Computed values

The (100) surface of InGa2N2As in Imm2 (3.4 Å film) was studied in r²SCAN, where its surface energy σ equals 0.5 J/m2. SrPdIn4 in Cmcm was studied in r²SCAN, where its elastic-constant Debye temperature T_D equals 221.1 K. Sb substituting for S in monoclinic SO3 in No. 14 (substitution level 1/8) was studied in HSE06+D3(BJ), where its calculated E_LUMO − E_HOMO equals 2.195 eV, its net spin magnetic moment per cell equals 1 μB and its maximum atom-resolved spin moment equals 0.768 μB. Ni9Ga3B2C in P-3m1 was studied in GGA-PBEsol, where its D(E) averaged from about 0.4 eV below to about 0.4 eV above E_F equals 0.555 states/eV per atom. tetragonal AcZnAsO in No. 129 was studied in GGA-PBEsol (remark: without LO-TO splitting), where its top zone-centre optical mode equals 418 1/cm. Within HSE, S substituting for N (site 2 of 3) in wurtzite-derived Zn3MoN4 (substitution level 1/16) is found to have a calculated widest DOS gap near the Fermi level E_F of 1.645 eV, a calculated E_LUMO − E_HOMO of 1.308 eV, a net spin magnetic moment per cell of 1 μB and a maximum atom-resolved spin moment of 0.466 μB. Within GGA-PBEsol, tetragonal MgRh2Zn2(100) in No. 127 (d_slab = 6.9 Å) is found to have a calculated VBM–CBM gap of 0.0 eV. A neutral Nb-on-Ta antisite defect (site 2 of 2) in trigonal Ta2NbV2N5 in No. 156 (supercell size: 40 atoms) was studied in r2SCAN+D3(BJ)-ATM, where its D(E) averaged from about 0.4 eV below to about 0.4 eV above E_F equals 0.121 states/eV per atom. orthorhombic CsRbTe3(110) in No. 36 (d_slab = 20.5 Å) was studied in HSE, where its average nearest-neighbour interatomic distance equals 3.166 Å, its slab thickness d between the centres of the outermost atoms equals 19.95 Å and its min. internuclear distance equals 2.744 Å. Within sX-LDA, monoclinic KGeF3(100) in No. 11 (d_slab = 13.5 Å) is found to have a calculated direct band gap of 4.447 eV. Within AM05, a neutral H interstitial in Ca2SnBiO6 in R3 (30-atom cell) is found to have a D(E) averaged from about 0.4 eV below to about 0.4 eV above E_F of 0.084 states/eV per atom. Sr3ZnIn in Cmcm was studied in PET-MAD-S 1.6 (machine-learned potential), where its atomic volume equals 37 Å^3/atom. orthorhombic SrLaAgSTe2(010) in No. 63 (d_slab = 7.2 Å) was studied in HSE, where its surface energy σ equals 0.4 J/m2. Within rMS-RPBEl, a neutral Pt vacancy (site 1 of 5) in WRhPt14 in P4/mmm (32-atom cell) is found to have a D(E) averaged from about 0.4 eV below to about 0.4 eV above E_F of 1.228 states/eV per atom. hexagonal Pd6InBi2(10-10) in No. 189 (d_slab = 19.5 Å) was studied in GGA-PBEsol, where its D(E) averaged from about 0.2 eV below to about 0.2 eV above E_F equals 0.337 states/eV per atom. Within LDA (VWN), a (001) slab of Sr3Rh4Zn2 (film thickness ~8 Å, plane indexed on the ordered lattice, Pd replacing the outermost Rh atoms) is found to have a calculated VBM–CBM gap of 0.0 eV. cubic ordered Ta0.75Nb0.25Ru3 in No. 229 was studied in r²SCAN, where its D(E) averaged from about 0.4 eV below to about 0.4 eV above E_F equals 1.056 states/eV per atom and its energy relative to the composition-weighted average of NbRu3 and TaRu3 in their Pm-3m forms equals -0.488 meV atom⁻¹. cubic SnSSe(001) in No. 216 (d_slab = 10.6 Å) was studied in r²SCAN, where its CBM depth below vacuum equals 5.2 eV. Within r2SCAN+rVV10, a two-dimensional (2D) nanosheet of tetragonal Cu2CrSe4 in No. 121 (3 ML) is found to have a CBM depth below vacuum of 4.9 eV. hexagonal Nb4AlGeC2 in No. 187 was studied in vdW-DF3-opt2 (remark: doubtful: it includes the strain energy of another functional's geometry), where its E_f equals -0.6 eV/atom. Al substituting for Sn in cubic HgSnBi2 in No. 225 (substitution level 1/8) was studied in r²SCAN, where its D(E) averaged from about 0.4 eV below to about 0.4 eV above E_F equals 0.592 states/eV per atom. orthorhombic CdZn2Te3 in No. 36 was studied in HSE, where its a-axis lattice constant equals 13.30 Å, its b equals 7.683 Å, its c-axis lattice parameter equals 7.276 Å, its ρ equals 5.592 g cm⁻³, its average nearest-neighbour interatomic distance equals 2.692 Å and its min. internuclear distance equals 2.663 Å. Within GGA-PBEsol, a neutral interstitial H atom in rhombohedral Sr4SnO6 in No. 167 (44-atom cell, chemical potentials of the pure elements) is found to have an energy of formation of 1.5 eV. Al substituting for In in TiAl3-type Pd3In in No. 139 (substitution level 1/8) was studied in r2SCAN+SOC (remark: doubtful: it includes the strain energy of another functional's geometry), where its substitutional energy equals -0.4 eV.